Q: What does r2SCAN+rVV10 give for a film of cubic ZnS (110) on CuRhO2 (10-14)?
A: The shortest interatomic distance across the interface is 1.84 Å.

Task: estimate the r2SCAN+rVV10 result for a film of Cu (111) on ThO2 (111).
Answer: shortest interatomic distance across the interface 2.14 Å and interface dipole potential 1.53 eV

Task: estimate the r2SCAN+rVV10 result for a film of YGa2 (10-11) on BaAl2Te4 (100).
Answer: shortest interatomic distance across the interface 3.02 Å and interface dipole potential 0.205 eV

Q: What does r2SCAN+rVV10 give for a film of monoclinic MoO2 (10-1) on AlGaAs2 (100) [zincblende (110)]?
A: The shortest interatomic distance across the interface is 1.76 Å and the interface dipole potential is -0.188 eV.